Calculated properties

Task: estimate the LAK on r²SCAN geometries result for an In atom (with a share of the trapped electrons; neighbours O at 2.14, 2.17 and 2.18 Å; nearest metal In at 3.07 Å; 1.49 Å from the defect) at an O vacancy (charge 0; the missing O was bonded to 4 In; nearest metals In at 1.5 Å, In at 2.1 Å, In at 2.2 Å, In at 2.6 Å and Zn at 3.7 Å) in amorphous In-Ga-Zn oxide (In:Ga:Zn = 5:1:6) (remark: such values missed their lab check, which had only other elements; a learned potential made the glass; the sign means little, as η is near 1).
Answer: nuclear quadrupole interaction constant C_Q(¹¹⁵In) -346 MHz and quadrupole asymmetry parameter η 0.85

Q: What does HSE06 on r²SCAN geometries give for an In atom (bonded to 6 O; 3.84 Å from the defect) at interstitial H (charge +1; as a hydroxyl; nearest metals Ga at 2.4 Å, In at 2.5 Å, Ga at 2.5 Å, In at 2.6 Å and In at 3.3 Å) in amorphous In-Ga-O with In:Ga = 3:1 (remark: such values missed their lab check, which had only other elements; a learned potential made the glass)?
A: The nuclear quadrupole interaction constant C_Q(¹¹⁵In) is 88 MHz.

Task: estimate the LAK on r²SCAN geometries result for an In atom (bonded to 5 O; 1.92 Å from the defect) at an O vacancy (charge 0; the missing O was bonded to 2 In and 1 Ga; nearest metals Ga at 1.6 Å, In at 1.8 Å, In at 1.9 Å, In at 3.1 Å and Ga at 3.3 Å) in amorphous In-Ga-Zn-O (In:Ga:Zn = 4:2:3) (remark: such values missed their lab check, which had only other elements; a learned potential made the glass).
Answer: nuclear quadrupole interaction constant C_Q(¹¹⁵In) -124 MHz

Task: estimate the HSE06 on r²SCAN geometries result for an In atom (bonded to 6 O at 2.12 to 2.30 Å) in amorphous In-Zn-O with In:Zn = 1:1 (defect-free, quenched sample 4) (remark: such values missed their lab check, which had only other elements; a learned potential made the glass).
Answer: nuclear quadrupole interaction constant C_Q(¹¹⁵In) -146 MHz

Task: estimate the LAK on r²SCAN geometries result for an In atom (bonded to 6 O; 2.54 Å from the defect) at interstitial H (charge -1; as a hydroxyl; nearest metals Zn at 2.1 Å, Ga at 2.4 Å, In at 2.5 Å, Zn at 2.6 Å and Zn at 2.7 Å) in amorphous InGaZnO4 (remark: such values missed their lab check, which had only other elements; a learned potential made the glass; metals trap two of the electrons, and in HSE06 such forms are almost never as stable as charge +1; includes a lasting rearrangement of the glass).
Answer: nuclear quadrupole interaction constant C_Q(¹¹⁵In) -259 MHz

Q: What does HSE06 on r²SCAN geometries give for an In atom (with a share of the trapped electrons; neighbours O at 2.10, 2.19, 2.20 and 2.37 Å; nearest metal In at 2.96 Å; 2.75 Å from the defect) at interstitial H (charge -1; as a hydroxyl; nearest metals In at 2.7 Å, In at 2.8 Å, In at 2.8 Å, Ga at 2.9 Å and Zn at 3.3 Å) in amorphous In-Ga-Zn-O (In:Ga:Zn = 3:1:2) (remark: such values missed their lab check, which had only other elements; a learned potential made the glass; it may ionize in a larger cell; metals trap two of the electrons, and in HSE06 such forms are almost never as stable as charge +1)?
A: The nuclear quadrupole interaction constant C_Q(¹¹⁵In) is 269 MHz and the quadrupole asymmetry parameter η is 0.63.

Q: What does DFT-r2SCAN give for an In atom (bonded to 4 O; 3.79 Å from the defect) at an O vacancy (charge +2; the missing O was bonded to 2 In, 1 Ga and 1 Zn; nearest metals Zn at 2.2 Å, Ga at 2.4 Å, In at 2.4 Å, In at 2.6 Å and Zn at 3.5 Å) in amorphous In-Ga-Zn oxide (In:Ga:Zn = 2:1:1) (remark: such values missed their lab check, which had only other elements; a learned potential made the glass)?
A: The nuclear quadrupole interaction constant C_Q(¹¹⁵In) is -257 MHz and the quadrupole asymmetry parameter η is 0.12.

Q: What does HSE06 on r²SCAN geometries give for an In atom (bonded to 6 O; 2.74 Å from the defect) at an O vacancy holding two H (charge +2; as one H on metal and a hydroxyl; the missing O was bonded to 3 In and 1 Zn; nearest metals Zn at 1.9 Å, In at 2.1 Å, In at 2.2 Å, In at 2.4 Å and In at 3.6 Å) in amorphous In-Ga-Zn-O (In:Ga:Zn = 4:1:1) (remark: such values missed their lab check, which had only other elements; a learned potential made the glass)?
A: The nuclear quadrupole interaction constant C_Q(¹¹⁵In) is 140 MHz.

Q: What does HSE06 on r²SCAN geometries give for an In atom (bonded to 5 O at 2.05 to 2.29 Å) in amorphous In-Ga-Zn-O (In:Ga:Zn = 1:2:1) (defect-free, quenched sample 4) (remark: such values missed their lab check, which had only other elements; a learned potential made the glass)?
A: The nuclear quadrupole interaction constant C_Q(¹¹⁵In) is 124 MHz.

Q: What does HSE06 on r²SCAN geometries give for an In atom (neighbours O at 2.10, 2.11, 2.11 and 2.22 Å; H at 1.97 Å; nearest metal In at 3.24 Å; 1.97 Å from the defect) at an O vacancy holding one H (charge -1; as H on metal; the missing O was bonded to 3 In; nearest metals In at 2.1 Å, In at 2.2 Å, In at 2.4 Å, Ga at 2.9 Å and In at 3.5 Å) in amorphous In-Ga-Zn-O (In:Ga:Zn = 10:1:1) (remark: such values missed their lab check, which had only other elements; a learned potential made the glass; it may ionize in a larger cell; metals trap two of the electrons, and in HSE06 such forms are almost never as stable as charge +1; includes a lasting rearrangement of the glass; the sign means little, as η is near 1)?
A: The nuclear quadrupole interaction constant C_Q(¹¹⁵In) is 267 MHz and the quadrupole asymmetry parameter η is 0.94.

Q: What does DFT-r2SCAN give for an In atom (bonded to 5 O; 2.29 Å from the defect) at an O vacancy (charge +2; the missing O was bonded to 4 In; nearest metals In at 2.3 Å, In at 2.5 Å, In at 2.6 Å, In at 2.7 Å and Zn at 3.2 Å) in amorphous In-Zn-O with In:Zn = 5:1 (remark: such values missed their lab check, which had only other elements; a learned potential made the glass)?
A: The nuclear quadrupole interaction constant C_Q(¹¹⁵In) is 312 MHz and the quadrupole asymmetry parameter η is 0.44.

Q: What does DFT-r2SCAN give for an In atom (bonded to 6 O; to 5 O without the defect; 3.24 Å from the defect) at interstitial H (charge -1; as a hydroxyl; nearest metals In at 2.5 Å, In at 2.7 Å, Ga at 2.8 Å, In at 2.8 Å and In at 2.9 Å) in amorphous In-Ga-Zn oxide (In:Ga:Zn = 2:2:1) (remark: such values missed their lab check, which had only other elements; a learned potential made the glass; metals trap two of the electrons, and in HSE06 such forms are almost never as stable as charge +1)?
A: The nuclear quadrupole interaction constant C_Q(¹¹⁵In) is -305 MHz and the quadrupole asymmetry parameter η is 0.44.

Task: estimate the LAK on r²SCAN geometries result for an In atom (bonded to 5 O; 3.89 Å from the defect) at an O vacancy (charge +2; the missing O was bonded to 4 In; nearest metals In at 2.2 Å, In at 2.4 Å, In at 2.4 Å, In at 2.4 Å and Zn at 3.6 Å) in amorphous In-Ga-Zn-O (In:Ga:Zn = 5:1:3) (remark: such values missed their lab check, which had only other elements; a learned potential made the glass; the sign means little, as η is near 1).
Answer: nuclear quadrupole interaction constant C_Q(¹¹⁵In) 203 MHz

Q: What does LAK on r²SCAN geometries give for an In atom (bonded to 5 O at 2.03 to 2.36 Å) in amorphous In-Ga-Zn-O (In:Ga:Zn = 2:1:3) (defect-free, quenched sample 2) (remark: such values missed their lab check, which had only other elements; a learned potential made the glass)?
A: The nuclear quadrupole interaction constant C_Q(¹¹⁵In) is -201 MHz.

Q: What does DFT-r2SCAN give for an In atom (bonded to 5 O; 2.54 Å from the defect) at an O vacancy (charge +2; the missing O was bonded to 3 In and 1 Ga; nearest metals Ga at 2.1 Å, In at 2.5 Å, In at 2.5 Å, In at 2.7 Å and In at 3.3 Å) in amorphous In-Ga-Zn-O (In:Ga:Zn = 3:1:1) (remark: such values missed their lab check, which had only other elements; a learned potential made the glass)?
A: The nuclear quadrupole interaction constant C_Q(¹¹⁵In) is -358 MHz and the quadrupole asymmetry parameter η is 0.41.

Q: What does LAK on r²SCAN geometries give for an In atom (bonded to 4 O; to 5 O without the defect; 2.69 Å from the defect) at an O vacancy holding two H (charge +2; as one H on metal and a hydroxyl; the missing O was bonded to 1 In, 1 Ga and 1 Zn; nearest metals Ga at 2.1 Å, Zn at 2.5 Å, In at 2.7 Å, Zn at 3.3 Å and Ga at 3.5 Å) in amorphous In-Ga-Zn-O (In:Ga:Zn = 1:3:6) (remark: such values missed their lab check, which had only other elements; a learned potential made the glass)?
A: The nuclear quadrupole interaction constant C_Q(¹¹⁵In) is 628 MHz.